Computed values

We ran WC on InBiS2 [R-3m] and found that its density of states within about 0.2 eV of the Fermi level is 0.143 states/eV per atom.
When NbSi3C4 [R3m] is calculated with HSE06, the density of states within about 0.2 eV of the Fermi level is 0.258 states/eV per atom.
We ran TM on Sc5C [R-3m] and found that its density of states within about 0.2 eV of the Fermi level is 1.447 states/eV per atom.
We ran HSE06 on TiZr2C2 [Immm] (on the lattice of HfZr2C2) and found that its density of states within about 0.2 eV of the Fermi level is 0.443 states/eV per atom, its shear modulus (Hill average) is 93.78 GPa, its Young's modulus (Hill average) is 226.6 GPa, its Poisson's ratio (Hill average) is 0.208, its longitudinal speed of sound in a polycrystal is 6.792 km/s and its transverse speed of sound in a polycrystal is 4.123 km/s.
When L21 SnCuNi2 (under biaxial strain of -2% in the (111) plane) is calculated with HSEsol, the density of states within about 0.2 eV of the Fermi level is 0.346 states/eV per atom, the mean Fermi velocity is 9.424 10⁵ m/s, the energy relative to the unstrained cell is 11.33 meV/atom and the mean in-plane stress, positive in tension is -7.431 GPa.
We ran WC on MnPt6In [P4/mmm] and found that its density of states within about 0.2 eV of the Fermi level is 0.771 states/eV per atom, its spin polarisation near the Fermi level is 14.66 % and its largest spin moment on one atom is 3.527 μB.
We ran r2SCAN on NiMo4Ta [P3m1] and found that its density of states within about 0.2 eV of the Fermi level is 1.022 states/eV per atom.
When Ru3Nb [I4/mmm] (cell parameters taken from NbAl3) is calculated with WC, the density of states within about 0.2 eV of the Fermi level is 1.267 states/eV per atom and the mean Fermi velocity is 3.761 10⁵ m/s.
When Cd2Ba2As2O [I4/mmm] is calculated with MS-PBEl, the density of states within about 0.2 eV of the Fermi level is 0.114 states/eV per atom.
We ran PBEsol+SOC on TmCsS2 [P6_3/mmc] and found that its density of states within about 0.2 eV of the Fermi level is 1.900 states/eV per atom, its largest spin moment on one atom is 1.491 μB and its largest orbital moment on one atom, in size is 2.573 μB.
When Ga4Ni2ScLu [Amm2] is calculated with WC, the density of states within about 0.2 eV of the Fermi level is 0.375 states/eV per atom.
When Lu3O [P6_3/mcm] (under biaxial strain of -0.8% in the (10-10) plane) is calculated with HSE06, the density of states within about 0.2 eV of the Fermi level is 0.644 states/eV per atom, the energy relative to the unstrained cell is 1.207 meV/atom and the mean in-plane stress, positive in tension is -1.106 GPa.
We ran HISS on AlNdSi2 [P-3m1] and found that its density of states within about 0.2 eV of the Fermi level is 0.260 states/eV per atom, its spin polarisation near the Fermi level is 2.20 % and its largest spin moment on one atom is 3.020 μB.
When CuYSi [P6_3/mmc] is calculated with PBEsol, the density of states within about 0.2 eV of the Fermi level is 0.437 states/eV per atom, the shear modulus (Hill average) is 63.74 GPa, the Young's modulus (Hill average) is 158.7 GPa, the elastic constant C11 is 225.2 GPa, the elastic constant C12 is 59.83 GPa and the elastic constant C13 is 73.52 GPa.
When 1T-MnTe2 is calculated with r2SCAN+rVV10, the density of states within about 0.2 eV of the Fermi level is 0.401 states/eV per atom, the mean Fermi velocity is 6.241 10⁵ m/s, the spin polarisation near the Fermi level is 65.45 %, the shear modulus (Hill average) is 13.75 GPa, the Young's modulus (Hill average) is 36.58 GPa and the elastic constant C11 is 74.38 GPa.
When SnTa4C2Se [P-6m2] (under uniaxial strain of +3% in the [1-100] direction) is calculated with AM05, the density of states within about 0.2 eV of the Fermi level is 0.360 states/eV per atom.
When C11b NbSi2 [I4/mmm] (+2.25% [100]/[001] shear strain) is calculated with PBEsol, the density of states within about 0.2 eV of the Fermi level is 0.313 states/eV per atom, the mean Fermi velocity is 6.752 10⁵ m/s, the energy relative to the unstrained cell is 4.100 meV/atom and the shear stress is 4.136 GPa.
When TlPtMnTi [F-43m] is calculated with rSCAN (remark: doubtful), the density of states within about 0.2 eV of the Fermi level is 1.085 states/eV per atom, the mean Fermi velocity is 2.866 10⁵ m/s, the spin polarisation near the Fermi level is -58.94 % and the largest spin moment on one atom is 3.580 μB.
We ran PBEsol on Al4Cu2Ni [Cmmm] and found that its density of states within about 0.2 eV of the Fermi level is 0.194 states/eV per atom, its shear modulus (Hill average) is 78.98 GPa, its Young's modulus (Hill average) is 197.2 GPa, its Poisson's ratio (Hill average) is 0.249, its longitudinal speed of sound in a polycrystal is 6.791 km/s and its transverse speed of sound in a polycrystal is 3.928 km/s.
When ScCdIn2 [P4/mmm] (on the lattice of ScZnIn2) is calculated with r2SCAN, the density of states within about 0.2 eV of the Fermi level is 0.314 states/eV per atom and the mean Fermi velocity is 7.996 10⁵ m/s.
When RhOsLa2Si4 [Amm2] (under uniaxial strain of +2% in the [100] direction) is calculated with r2SCAN, the density of states within about 0.2 eV of the Fermi level is 0.418 states/eV per atom, the energy relative to the unstrained cell is 4.312 meV/atom and the uniaxial stress, positive in tension is 3.264 GPa.
We ran PBEsol on Ni4PtCo2Mn [P4/mmm] and found that its density of states within about 0.2 eV of the Fermi level is 1.387 states/eV per atom, its spin polarisation near the Fermi level is -34.27 %, its shear modulus (Hill average) is 103.4 GPa, its Young's modulus (Hill average) is 266.8 GPa, its elastic constant C11 is 286.2 GPa and its elastic constant C12 is 187.9 GPa.
We ran HSE06 on AgPd2Ca2 [C2/c] and found that its density of states within about 0.2 eV of the Fermi level is 0.277 states/eV per atom.
When Co5Ge [Cmmm] is calculated with PBEsol, the density of states within about 0.2 eV of the Fermi level is 1.226 states/eV per atom, the spin polarisation near the Fermi level is -48.42 %, the largest spin moment on one atom is 1.354 μB, the magnetocrystalline anisotropy (positive for an easy axis) is 0.005 meV/atom, the magnetocrystalline anisotropy per volume (positive for an easy axis) is 0.074 MJ/m³ and the orbital moment of the most magnetic element is 0.053 μB.